Calculated properties

A surface Hf atom (bonded to 5 O and F, and to N of the adsorbate; 3.3 Å below the adsorbate-free surface's top heavy atom) beside intact adsorbed HfCp(NMe2)3 on a-HfO2 with F coverage of 6.7 nm⁻² (θ = 0.84 nm⁻²) was studied in PBEsol ΔSCF on r2SCAN+rVV10 geometries (remark: its lab check passed, but had no case like this; one small patch, and a learned potential made the glass; the surface is metastable, as it has a lower form; less sure for a transition metal in a compound), where its Hf 4f7/2 CLS relative to the substrate component equals 0.31 eV. Within DD-PBE0 on HSE06 geometries, Ni on Si's site in zinc-blende SiGe (space group F-43m) (an ordered alloy, charge -2, spin 1, about C3v symmetry, nucleus: Si with 4 Ge at 2.40 Å, 7.84 Å from the atom with the most spin, mean of 6 alike) (remark: the isotropic part lacks core polarization) is found to have an isotropic part of the ²⁹Si hyperfine tensor of -4.33 MHz and an anisotropic ²⁹Si hyperfine constant b (A∥ = a + 2b) of -0.76 MHz. Within DFT (PBEsol), rutile TiO2 with 1 In for Ti and 1 V for Ti in 16 formula units (lowest arrangement found, stress-free, space group Cm, the ideal rutile cell's axes a ≤ b, single domain at 0 K and fixed strain) (remark: the same calculation in r2SCAN+rVV10 missed its lab check; the cell is polar, so this may be a frozen ferroelectric's response; undoped rutile TiO2 comes out much too soft) is found to have a static relative permittivity εr (lowest principal value) of 156, an intermediate principal static dielectric constant of 164 and a max. principal static k-value of 213. Within hybrid DFT (HSE06), C on As's site next to a vacancy of As in zinc-blende GaAs (space group F-43m) (net spin 1 μB at charge +1 and 0 μB at charge 0) (remark: one charge is never the lowest (negative U); one vibration describes it poorly; such barriers missed their lab check, and real ones can be far lower) is found to have a classical hole trapping barrier from configuration-coordinate potential energy curves, defect charge 0 before capture of 0.19 eV.